| formula | system | theory | remark | ΔH‡ (298 K, singlet path, vs. separated reactants) [kJ mol⁻¹] |
|---|---|---|---|---|
| ligand redistribution WOF₄(g) + GeH₄(g) → WH(O)F₃(g) + GeH₃F(g) | - | PW6B95-D3(BJ)//ωB97X-D3(BJ) | not checked against measurements | 100.9 |
| protonolysis reaction W(CH₃O)Cl₅(g) + CH₃OH(g) → W(CH₃O)₂Cl₄(g) + HCl(g) | - | r2SCAN-D4//ωB97X-D3(BJ) (ωB97X-V for some structures) | the same calculation in ωB97M-V missed its lab check on activation energies; part of the path wasn't followed, so the barrier may be higher | 53.3 |
| protonolysis reaction TaFI₄(g) + HF(g) → TaF₂I₃(g) + HI(g) | - | r2SCAN-D4//ωB97X-D3(BJ) | the same calculation in ωB97M-V missed its lab check on activation energies | -13.3 |
| gas-phase oxidative addition Ru(chd)(CO)2 + HF → RuH(chd)F(CO)2 | chd: 1,3-cyclohexadiene | PW6B95-D3(BJ)//ωB97X-D3(BJ) | the same calculation in ωB97M-V missed its lab check on activation energies | 88.9 |
| bimolecular oxidative-addition reaction between RhH(PF₃)₃(g) and CH₄(g) producing RhH₂(CH₃)(PF₃)₃(g) | - | PBE0-D3(BJ)//ωB97X-D3(BJ) | the same calculation in ωB97M-V missed its lab check on activation energies | 80.9 |
| the gas-phase protolysis WO(OH)2F2 + H2O → WO(OH)3F + HF | - | r2SCAN-D4//ωB97X-D3(BJ) | the same calculation in ωB97M-V missed its lab check on activation energies; the saddle lies below the separated products | -10.3 |
| protonolysis reaction AlHCl₂(g) + H₂(g) → AlH₂Cl(g) + HCl(g) | - | PBE0-D3(BJ)//ωB97X-D3(BJ) | the same calculation in ωB97M-V missed its lab check on activation energies; the saddle lies below the separated products | 122.9 |
| gas-phase ligand exchange via proton transfer In(CH₃)₃ + HN(CH₃)₂ → In(N(CH₃)₂)(CH₃)₂ + CH₄ | - | PW6B95-D3(BJ)//ωB97X-D3(BJ) | the same calculation in ωB97M-V missed its lab check on activation energies | 62.1 |